{"formula": "alpha-Al2O3", "case": "germanium–zinc defect pair (Ge(Al)–Zn(Al)), charge +1, spin 1/2, about C1 symmetry, nucleus: O with 4 Al at 1.86 to 1.98 Å, 4.62 Å from the atom with the most spin", "xc": "HSE06", "¹⁷O principal hyperfine coupling constant (smallest in magnitude) [MHz]": 1.53, "intermediate-magnitude principal value of the ¹⁷O hyperfine tensor [MHz]": 1.55, "¹⁷O A-tensor eigenvalue of largest magnitude [MHz]": -13.3, "core-polarization contribution to the ¹⁷O isotropic hyperfine coupling constant [MHz]": 4.06}
{"formula": "monoclinic HfO2", "case": "zirconium–vacancy defect pair (Zr(Hf)–Vac(O)), charge +1, spin 1/2, on the O site with 3 Hf at a mean 2.08 Å, about C1 symmetry, nucleus: O with 4 Hf at 2.11 to 2.31 Å, 4.39 Å from the atom with the most spin", "xc": "HSE06", "¹⁷O principal hyperfine coupling constant (smallest in magnitude) [MHz]": -7.88, "intermediate-magnitude principal value of the ¹⁷O hyperfine tensor [MHz]": -8.11, "¹⁷O A-tensor eigenvalue of largest magnitude [MHz]": -20.5, "core-polarization contribution to the ¹⁷O isotropic hyperfine coupling constant [MHz]": 2.63}
{"formula": "periclase (MgO)", "case": "scandium–scandium defect pair (Sc(Mg)–Sc(Mg)), charge 0, spin 1, about D2h symmetry, nucleus: O with 6 Mg at 2.06 to 2.11 Å, 4.77 Å from the atom with the most spin, mean of 4 alike", "xc": "HSE06", "¹⁷O principal hyperfine coupling constant (smallest in magnitude) [MHz]": -0.31, "intermediate-magnitude principal value of the ¹⁷O hyperfine tensor [MHz]": -0.32, "¹⁷O A-tensor eigenvalue of largest magnitude [MHz]": -0.53, "core-polarization contribution to the ¹⁷O isotropic hyperfine coupling constant [MHz]": 0.00}
{"formula": "monoclinic O2Zr", "case": "calcium–vacancy defect pair (Ca(Zr)–Vac(O)), charge -1, spin 1/2, on the O site with 3 Zr at a mean 2.09 Å, about C1 symmetry, nucleus: O with 2 Zr at 1.99 to 2.03 Å and 1 Ca at 2.29 Å, 3.68 Å from the atom with the most spin", "xc": "HSE06", "¹⁷O principal hyperfine coupling constant (smallest in magnitude) [MHz]": -4.89, "intermediate-magnitude principal value of the ¹⁷O hyperfine tensor [MHz]": -5.01, "¹⁷O A-tensor eigenvalue of largest magnitude [MHz]": -9.58, "core-polarization contribution to the ¹⁷O isotropic hyperfine coupling constant [MHz]": 1.08}
{"formula": "α-quartz O2Si", "case": "iridium on the silicon site, charge -1, spin 1, about C2 symmetry, nucleus: O with 1 Si at 1.60 Å and 1 Ir at 1.95 Å, 1.95 Å from the atom with the most spin, mean of 2 alike", "xc": "HSE06", "¹⁷O principal hyperfine coupling constant (smallest in magnitude) [MHz]": 4.33, "intermediate-magnitude principal value of the ¹⁷O hyperfine tensor [MHz]": 6.10, "¹⁷O A-tensor eigenvalue of largest magnitude [MHz]": -26.6, "core-polarization contribution to the ¹⁷O isotropic hyperfine coupling constant [MHz]": 7.78}